Simulation summary

formula  space group  system  method  remark  result
gaseous Al(nBu)Cl2  -  name: butyldichloroaluminium  PBE0-D3(BJ)//ωB97X-D3(BJ)  not checked against measurements  adiabatic electron affinity EA_ad 0.84 eV; VDE (anion) 1.98 eV
amorphous InGaZnO_x (In/Ga/Zn molar ratio 3/1/1)  -  O atom (bonded to 4 In; 3.12 Å from the defect) at an O vacancy holding two H (charge +2; as one H on metal and a hydroxyl; the missing O was bonded to 1 In and 3 Zn; nearest metals In at 2.0 Å, Zn at 2.1 Å, Zn at 2.3 Å, Zn at 2.8 Å and Zn at 3.1 Å)  r2SCAN meta-GGA  such values missed their lab check; a learned potential made the glass  ¹⁷O C_Q -2.55 MHz; quadrupolar asymmetry parameter η$_Q$ 0.89
polar orthorhombic HfO$_2$  #29  silicon replacing hafnium, in its lowest form at each charge  HSE06 hybrid DFT  the supercell may bias an open shell's anisotropy; not checked against measurements  formation energy change ΔE$_{form}$ at the VBM for defect charge +1 and a -1.5% hydrostatic change in cell volume -50 meV; formation energy change ΔE$_{form}$ at the VBM for defect charge +1 and a +1.5% hydrostatic change in cell volume 20 meV; formation enthalpy change of the defect in charge state +1 with -2% equibiaxial strain in the (001) plane, Fermi energy at the valence-band edge -129 meV; formation enthalpy change of the defect in charge state +1 with +2% equibiaxial strain in the (001) plane, Fermi energy at the valence-band edge -77 meV; change in defect formation energy at -1% strain under uniaxial stress along [100], charge state +1, Fermi level at the VBM 54 meV; change in defect formation energy at +1% strain under uniaxial stress along [100], charge state +1, Fermi level at the VBM -82 meV
melt-quenched amorphous InGaZnO$_4$ (quench rate 270 K/ps)  -  O atom (of a hydroxyl; neighbours Ga at 2.01 Å (which has 4 O), Zn at 2.09 Å (5 O), In at 2.23 Å (5 O); H at 0.975 Å; 0.98 Å from the defect) at an O vacancy holding two H (charge +2; as one H on metal and a hydroxyl; the missing O was bonded to 2 In, 1 Ga and 1 Zn; nearest metals Ga at 1.7 Å, Zn at 2.2 Å, In at 2.3 Å, In at 2.3 Å and In at 3.7 Å)  r2SCAN ΔSCF  a learned potential made the glass; without the cell's charged background, about 0.2 eV higher per unit of positive charge  oxygen 1s core-level binding energy minus its mean value in the film without defects 1.69 eV
the gas-phase reaction InHEt2 → InEt2 + H  -  -  PBE0-D3(BJ)  not checked against measurements  BDE at 298 K 281.1 kJ/mol; reaction entropy at 298 K and 1 bar 115 J/(mol K)
Ga interstitial in a-AlN  -  charge +1, mean over cells  r2SCAN+rVV10 on r2SCAN geometries  not checked against measurements; a learned potential made the glass; charge or spin leaves the guest in some cells; a lower path may be missing  diffusion barrier for 10 Å of travel starting at the global-minimum site 3.61 eV
wurtzite ZnO with S on 4.17% of the anion sites  -  stress-free, Zn48O46S2 cell  DFT-LDA  not checked against measurements  electromechanical coupling coefficient k_t² 7.2 %
rutile TiO2  P42/mnm  Cu on Ti's site, charge +2, spin 5/2, about C1 symmetry, nucleus: O with 3 Ti at 1.92 to 2.09 Å, 3.49 Å from the atom with the most spin, mean of 2 alike  HSE06 hybrid DFT  a lower, rearranged state exists  atomic p spin population ρ$_p$ (PAW sphere) 0.058 electrons
third transition state in the aqueous cleavage of the Ge-Ge bond of GeH(GeH3)2-GeH3 (a cluster model of germanium) by water  -  3 further explicit waters, in pure water, direct path with no adduct; at this point: H transfer  B3LYP-D4/C-PCM  -  Ge(central)–Ge(leaving) bond length 4.310 Å; imaginary frequency (absolute value) 726 cm-1
bare β-Si$_3$N$_4$ (0001) surface  -  surface Si atom (bonded to 3 N, and to C of the adsorbate; 0.3 Å below the adsorbate-free surface's top heavy atom; one of 2 alike) beside intact adsorbed pyridine, coverage 0.67 per nm²  HSE06 ΔSCF on r2SCAN+rVV10 geometries  its lab check passed, but had no case like this; the surface is metastable, as it has a lower form  Si 2p3/2 core-level binding energy (CLBE, from the surface's pre-adsorption vacuum level, aligned to one measured peak) 106.87 eV; Si 2p3/2 chemical shift referenced to the substrate's own Si 2p3/2 line 0.05 eV
bare monoclinic WO$_3$(001) substrate  -  ordered monolayer of the phosphonic acid C11H25O3P (R-PO(OH)2 → RPO3H* + H*, R = undecyl, H* on a surface anion)  r2SCAN+rVV10 on rev-vdW-DF2 geometries  this kind of calculation missed its lab check; at one density or more, protons moved, so the layer isn't quite the equation's product  packing density with the lower energy per molecule (1.84 vs. 3.69) 3.69 molecules/nm²
H loss from adsorbed SiH$_3$N(C(CH$_3$)(NCH(CH$_3$)$_2$))(CH(CH$_3$)$_2$) to give SiH$_2$N(C(CH$_3$)(NCH(CH$_3$)$_2$))(CH(CH$_3$)$_2$)* and H* on the Si termination of CoSi$_2$(111)  -  -  harmonic transition-state theory on RPBE//rev-vdW-DF2  -  base-10 logarithm of the per-site reverse rate constant in s⁻¹ at 300 °C and unit coverages -4.7; common logarithm of the reaction probability per molecule striking the surface from the gas at 300 °C -19.9
In3AlAs4  P-43m  interstitial Cl, an ordered alloy  r2SCAN+rVV10 with HSE06 band edges  a lower state may be missing; a further charge may be stable  maximum stable charge state, q$_{max}$ 1 e; lowest value of q among the stable charge states -1 e
RhO + Br⁺ + 2e⁻ channel in the electron ionization of gas-phase RhOBr  -  -  r2SCAN-D4//ωB97X-D3(BJ)  not checked against measurements  thermodynamic energy threshold E$_{thr}$ at 0 K 14.84 eV
Si  -  complex formed by oxygen at an interstitial site and nitrogen at an interstitial site, charge 0, spin 1/2, about Cs symmetry, nucleus: N with 3 Si at 1.72 to 1.75 Å, part of the defect, 1.72 Å from the atom with the most spin  DD-PBE0 on HSE06 geometries  this charge is never the stable one  isotropic ¹⁴N hfcc 6.30 MHz; ¹⁴N anisotropic hyperfine constant b (A∥ = a + 2b) 0.76 MHz; e²Qq/h (¹⁴N) -2.12 MHz; net spin within the atom's Voronoi cell 0.018 electrons
Mo (110), bare  -  reaction [O]* + MoCl5 → Cl* + [O]MoCl4 at a full inhibitor layer of CF3COOH (bound by CF3COOH → C2OF3* + O* + ½ H2; 3.9 per nm²), 1.54 nm² cell, gas at 10 Pa  transition-state theory on r2SCAN+rVV10  not checked against measurements; with estimated vibrations  log10 of net reaction events per site per second at 250 °C, disregarding competing reactions -2.4; log10 of net reaction events per site per second at 400 °C, disregarding competing reactions -2.0; log10 of net reaction events per site per second at 550 °C, disregarding competing reactions -1.8
amorphous InGaZnO_x (In/Ga/Zn molar ratio 2/3/1)  -  In atom (neighbours O at 2.08, 2.13, 2.16, 2.22 and 2.22 Å; nearest metal Zn at 3.22 Å; 2.46 Å from the defect) at an O vacancy (charge +1; the missing O was bonded to 2 In and 1 Ga; nearest metals Ga at 1.8 Å, In at 2.5 Å, In at 2.5 Å, Zn at 2.9 Å and Ga at 3.0 Å)  LAK on r2SCAN geometries  not checked against measurements; a learned potential made the glass; it may ionize in a larger cell; the isotropic part lacks core polarization; this form is never the stable one in HSE06  isotropic part of the ¹¹⁵In hyperfine tensor 318 MHz; smallest-magnitude principal value of the ¹¹⁵In hyperfine tensor 308 MHz; intermediate-magnitude principal value of the ¹¹⁵In hyperfine tensor 310 MHz; strongest principal hyperfine coupling to the indium-115 nucleus 337 MHz
wurtzite Al$_{0.75}$Sc$_{0.25}$N doped with 16.7% Ga on the cation sites  -  (0001) film at -1% biaxial strain, one quasi-random Al28Sc12Ga8N48 cell  r2SCAN+rVV10  -  mean BEC of N perpendicular to c -2.71 e; mean Born effective charge of nitrogen parallel to the c axis -2.85 e
lanthanum-doped zinc blende Al$_{0.83}$Sc$_{0.17}$N, 2.08 at.% on the cation sublattice  -  stress-free, one quasi-random Al39Sc8LaN48 cell  DFT-LDA  not checked against measurements  unit-cell dimension a 4.442 Å
NiLuGe$_3$  #65  r2SCAN structure, axes c < a < b  DFT (PBEsol)  -  (ρ₀λ)_a, constant mean free path 14.9 ×10⁻¹⁶ Ω m²; ρ₀λ product along b (constant mean free path approximation) 49.0 ×10⁻¹⁶ Ω m²; ρ₀λ product along c (constant mean free path approximation) 15.5 ×10⁻¹⁶ Ω m²; resistivity times electron mean free path (same λ for all states, from the directional mean of the conductivity) 19.7 ×10⁻¹⁶ Ω m²
CH$_2$OH on Al/Ni-terminated NiAl(110)  -  -  r2SCAN+rVV10//rev-vdW-DF2  the same calculation in rev-vdW-DF2 missed its lab check  formation energy (gas-phase references: CH$_4$, H$_2$O, H$_2$) 1.30 eV
vacancy of O at the 180° domain wall on (11-20) in R3c LiNbO3  -  the Y wall, charge +2, defect at (0.875, 0.25, 0.625) of the non-polar parent's rhombohedral cell, one defect per 82 Å² of wall  PBEsol on r2SCAN+rVV10 geometries  not checked against measurements; uncorrected for its images' field, which can attract the wall  migration barrier for the domain-wall step through the defect, easier direction 0.016 eV; energy barrier for the DW to step through the point defect, hard direction of motion 0.048 eV; highest overall energy barrier for domain-wall motion past the defect in the easier direction 0.283 eV; overall energy barrier for the domain wall to pass the defect, harder direction 0.328 eV
reaction NbH3Cp2(g) + 2 SiH4(g) → NbSi2(s) + 5 C2H2(g) + 11/2 H2(g)  -  -  rev-vdW-DF2  this method missed its lab check, putting depositions too far uphill  ΔE$_{el}$ for the reaction 9.69 eV; Gibbs free energy of reaction at 200 °C and 1 bar partial pressure of each gas 3.93 eV; Gibbs free energy of reaction at 300 °C and 1 bar partial pressure of each gas 2.86 eV; Gibbs free energy of reaction at 400 °C and 1 bar partial pressure of each gas 1.77 eV
gas-phase reaction MoBr$_2$(CO)⁻ → MoBr(CO) + Br⁻  -  -  ωB97M-V//ωB97X-D3(BJ)  not checked against measurements  E$_{diss}$ at 0 K 2.20 eV